β-Si$_3$N$_4$(0001) surface terminated with 6.0 NH$_2$ and 6.0 NH per nm², band of the antisymmetric N-H stretch of hydrogen-bonded NH2 bonded to Hf and Si (one mode per cell) at the reacting site after the step N-HfCl3* + N2H4 → N-HfCl2(NHNH2)* + HCl (earlier: HfCl4 binds at N-H and loses Cl as HCl), computational cell 1.5 nm² in area by r2SCAN+rVV10 (remark: the product may have lower forms) → d$_{avg}$ of the bonds involved in the stretching mode 1.017 Å, axial component of the bond's Cartesian interatomic force constant 39.6 eV/Å²
clean Ge(100)-p(2×2) with buckled dimers, C atom (bonded to 2 C and Co, and to Ge of the surface) of intact adsorbed dicobalt hexacarbonyl tert-butylacetylene, areal coverage of 0.78 per square nanometer by r2SCAN ΔSCF on r2SCAN+rVV10 geometries (remark: its lab check passed, but had no case like this; partly dissociated, with a bond stretched by over 18%) → E$_B$(C 1s) (adsorbate-free surface E$_{vac}$ = 0, calibrated to one experimental line) 288.65 eV
Al$_3$O$_3$N in non-crystalline form, reaction Al-O + H2 → Al-H + H-O of one molecule with one Al-O bond, O bound to 3 Al is displaced from Al with 2 O and 2 N ligands, at a single representative 1.76 Å bond forming Al–O–Al angles of 93° and 137° by r2SCAN+rVV10 (remark: not checked against measurements; a learned potential made the glass; the search is unsure in glasses with a metal) → energy of the pre-reaction complex relative to the gas-phase molecule and the bare glass 0.59 eV
Pca2₁ HfO$_2$ with 12.5% Y on cation sites, compensated by vacancies on 3.12% of O sites, (111) thin film, in-plane biaxial strain 0%, one Hf$_{28}$Y$_4$O$_{62}$ quasirandom supercell, homogeneous ferroelectric switching along the Pbcm path in which O²⁻ penetrates the cation planes by HSE06 on r2SCAN+rVV10 geometries → calculated band gap E$_g$ (at the transition state) 5.0 eV